Calculated properties

crystal & space group & case & functional & remark & result \\
\hline
H-loss step Ti(NH)(a) → TiN(a) + H(a) on the N/Ti-terminated TiN(100) slab & - & - & harmonic transition-state theory on r²SCAN+rVV10//rev-vdW-DF2 & the same calculation in rev-vdW-DF2 missed its lab check on barriers; the barrier may be too low, as DFT didn't follow the whole path & log10 of the forward rate constant in s⁻¹ (200 °C) 5.0; log10 of the forward rate constant in s⁻¹ (300 °C) 6.2; log10 of the forward rate constant in s⁻¹ (400 °C) 7.1; log10 of the backward rate constant in s⁻¹ (300 °C, per site at unit coverages) 10.2 \\
Ga₈Ir₃Lu₃ & Immm & structure optimized with r2SCAN, axes chosen so that c > b > a & GGA-PBEsol & - & ballistic conductance per area (across the (001) plane) 0.268 ×10¹⁵ S/m²; ballistic conductance per area (across the (100) plane) 0.422 ×10¹⁵ S/m²; ballistic conductance per area (across the (010) plane) 0.378 ×10¹⁵ S/m²; ballistic conductance per area (across the (110) plane) 0.425 ×10¹⁵ S/m²; ballistic conductance per area (across the (101) plane) 0.412 ×10¹⁵ S/m²; ballistic conductance per area (across the (011) plane) 0.359 ×10¹⁵ S/m² \\
H at an interstitial site in amorphous In-Ga-Zn oxide (In:Ga:Zn = 2:2:1 at. ratio) & - & 32 sites able to capture electrons sampled, E_F − E_CBM = 0 & HSE06 hybrid DFT & a learned potential made the glass & share of sites whose stable charge is +1 100 % \\
pseudomorphic Ag/Nb(110) & - & 2-layer film & r²SCAN+rVV10 & - & work function 4.12 eV; shortest distance from the first layer to substrate Nb 2.87 Å; Bader charge per atom of the first layer -0.26 e; magnitude of the top layer's Hirshfeld spin moment per atom 0.00 μB; top layer's d-band centre relative to the Fermi level -4.40 eV \\
the gas-phase dissociation AlMe2Br⁻ → AlMeBr + CH3⁻ & - & - & ωB97M-V//ωB97X-D3(BJ) & not checked against measurements & dissociation energy at 0 K 3.87 eV \\
hydroxylated (0001) surface of α-Al₂O₃ at a bridging OH coverage of 15.3 nm⁻² & - & band of the C-C stretch of CH bonded to two C and Hf (mixed with the bend of CH bonded to two C and Hf; the highest in wavenumber of 4 such; one mode per cell) at the reacting site after the step O-H* + Hf(MeCp)2Me(OMe) → O-Hf(MeCp)2(OMe)* + CH4, computational cell 1.4 nm² in area & GGA-PBEsol & not checked against measurements; the product may have lower forms; rough, from few k-points & infrared intensity (per cell, summed over both in-plane directions) 15 km/mol \\
Si in place of one Al atom in the top plane of the Al/Rh-terminated RhAl(110) surface & - & - & rev-vdW-DF2 & this method missed its lab check on pure metals & substitution energy (Si taken from solid Si, Al returned to solid Al) 0.29 eV; segregation energy (from the like site 4.3 Å deep, negative if this site is favored) -0.45 eV \\
Mn_Al substitution at the Σ5 (310)[001] STGB in Cu3Au-type Al₃Sc & - & 1.89 solute atoms/nm² & LDA + Landauer transport & the same calculation in r2SCAN missed its lab check on pure metals' clean boundaries; the functionals differ widely on the added resistance; what a magnetic solute adds depends strongly on the functional; may not be converged & specific resistance added to the clean boundary's 0.060 fΩ m²; specific resistance 1.82 fΩ m²; mean electron reflection probability 51.4 %; Landauer conductance per area 0.2817 ×10¹⁵ S/m² \\
In₂O₃ (amorphous) & - & reaction In-O + HF → In-F + H-O of one molecule with one In-O bond, at one 2.3 Å bond picked as typical, with the attacked In bonded to 7 O, and the leaving O to 4 In at angles of 99°, 107° and 121° to the bond, in the product & r²SCAN+rVV10 & a learned potential made the glass; other bonds change too; the molecule falls apart with no barrier & distance from the attacked In to the leaving O 3.70 Å; distance from the attacked In to the molecule's F 2.19 Å; distance from the molecule's F to the transferred H 1.90 Å; distance from the leaving O to the transferred H 0.98 Å \\
bare Mo(110) & - & triethylaluminium adsorbed on a full inhibitor layer of aniline (bound by aniline → C6H6N* + ½ H2; 2.6 per nm²), 1.54 nm² cell & r²SCAN+rVV10 & not checked against measurements & molecular adsorption energy (negative if bound) -1.13 eV \\
gas-phase dissociative ionization e⁻ + nacnac → CH3NCCHC(CH3)NCH3⁺ + CH3 + 2 e⁻ & - & parent molecule: the neutral radical of the N,N'-dimethyl-2,4-pentanediiminato ligand & B2GP-PLYP-D3(BJ)//ωB97X-D3(BJ) & not checked against measurements; spin-contaminated & thermochemical threshold energy at 0 K 8.78 eV \\
ordered Hf₀.₅Zr₀.₅O₂ & Pc & V_O defect, O site, 2 Hf + 1 Zr neighbours at a mean 2.11 Å, net moment 0 μB at charge +2 and 1 μB at charge +1 & r²SCAN + one-dimensional multiphonon theory with HSE06 coupling & from an extrapolated curve; near or past the s-wave limit, so it only shows fast capture; such values missed their lab check badly, and real capture can be far faster & direct multiphonon capture cross-section at 300 K (electron capture at charge +2) 7.9e-14 cm² \\
gas-phase reaction Bi(OH)3 → Bi(OH)2 + OH & - & - & a collision-limit estimate on CCSD(T)//PBE0-D3(BJ) & not checked against measurements & log10 of an upper bound on the high-pressure rate constant in s⁻¹ (200 °C) -18.1; log10 of an upper bound on the high-pressure rate constant in s⁻¹ (300 °C) -11.7; log10 of an upper bound on the high-pressure rate constant in s⁻¹ (400 °C) -7.3 \\
the reaction Ru(acac)3(g) + 9 Zn(C2H5)2(g) → Ru(s) + 9 Zn(g) + 45/2 C2H4(g) + 6 CO(g) + 21/2 H2(g) & - & acac: acetylacetonate & optB88-vdW//rev-vdW-DF2 & this method missed its lab check, putting depositions too far uphill & electronic reaction energy 27.59 eV; reaction free energy with each gas at 1 bar (200 °C) -0.26 eV; reaction free energy with each gas at 1 bar (300 °C) -5.31 eV; reaction free energy with each gas at 1 bar (400 °C) -10.32 eV \\
diamond cubic Si & Fd3̄m & As_Si–Zn_Si, charge +1, spin 1, about C3v symmetry, nucleus: Si with 3 Si at 2.33 to 2.35 Å and 1 Zn at 2.44 Å, 2.44 Å from the atom with the most spin, mean of 3 alike & r²SCAN on HSE06 geometries & the ground state is unsure; probably depends on the cell's size & net spin on the atom (in its Voronoi cell) 0.166 electrons \\
Ti₂N & P4₂/mnm & F hopping between interstitial positions, fastest direction: [001], at 1 bar HF and 1 bar H₂, dilute limit, compound formation neglected & PBEsol + harmonic transition-state theory on rescaled r²SCAN geometries and vibrations & not checked against measurements & log10 of the permeability in atoms/(m s) (100 °C) 12.0; log10 of the permeability in atoms/(m s) (400 °C) 14.3; log10 of the permeability in atoms/(m s) (800 °C) 15.5 \\
gas-phase reaction Al(hfac)(CH3)2 → Al(hfac)(CH2) + CH4 & - & hfac: hexafluoroacetylacetonate & rev-vdW-DF2//PBE0-D3(BJ) & not checked against measurements; a ground state's spin is unsure & reaction enthalpy at 298 K 228.9 kJ/mol \\
AlRu & Pm3̄m & free-standing 0.78 nm thick (111) film, 9-atomic-layer slab, Al termination on both surfaces, ordered O overlayer adsorbed on the upper one at a coverage of 6.5 atoms/nm², 300 K, current ∥ [12̄1] & RPBE on rescaled r²SCAN geometries & not checked against measurements & ballistic conductance per width 5.44 G₀/nm; ballistic conductance per cross-sectional area 0.537 ×10¹⁵ S/m²; ratio to the bulk's ballistic conductance per area 0.403; ratio to the bulk's conductivity (at the same constant relaxation time) 0.226; ratio to the clean film's ballistic conductance (along the same crystal direction) 1.04 \\
gas-phase electron-impact dissociative ionization TiCl₂(NH₂)₂ + e⁻ → Cl⁺ + TiCl(NH₂)₂ + 2e⁻ & - & - & ωB97M-V//ωB97X-D3(BJ) & not checked against measurements & thermochemical threshold energy at 0 K 17.06 eV \\
substitutional Sb on the N site (Sb_N) in freestanding monolayer h-BN & - & - & dielectric-dependent range-separated hybrid r²SCAN & - & most stable charge with Fermi level in mid gap 0.00 e; highest stable charge 1 e; lowest stable charge -1 e \\
interstitial hydrogen in an a-HfO₂ stack contacted on both sides by TaN(001) electrodes, with an O excess of 4.8 nm⁻² & - & interface 1, 9.6 Å from the electrode's outer plane, in the amorphous HfO₂ film, 8.0×10¹³ /cm² & LAK & one site in one model & charge state at the electrode's Fermi level -1 e; number of Bader electrons that the electrode gains from the defect -0.46; Bader charge of the H atom -0.59 e \\
oxygen interstitial (O_i) in amorphous In-Zn oxide with In:Zn = 2:1 & - & charge 0, as a peroxide ion, with O bonded to In at 2.22 Å, In at 2.25 Å, and O bonded to In at 2.22 Å, In at 2.31 Å, Zn at 2.40 Å & r2SCAN meta-GGA & a learned potential made the glass & O-O bond length 1.483 Å; highest harmonic wavenumber of the defect's atoms, with the host held 876 cm-1; mean Bader charge of that O -0.72 e \\
TiAl3 & I4/mmm & dissolved Ru, rich limits set by the pure elements or spontaneous vacancies, ignoring other compounds & r2SCAN meta-GGA & this method missed its lab check; this route is in doubt & equilibrium activation energy of diffusion by Al vacancies, from its most stable site (Ti-rich) 2.83 eV; equilibrium activation energy of diffusion by Al vacancies, from its most stable site (Al-rich) 5.44 eV \\
SiO₂ over Si₃N₄ (model #2) & - & mean line of the regular Si atoms inside the amorphous SiO2 in a stack & HSE06 ΔSCF & one small model of the interface; includes this model's interface dipole & core-level Si 2p binding energy (from the valence band maximum of amorphous Si3N4, calibrated to one measured line) 102.41 eV \\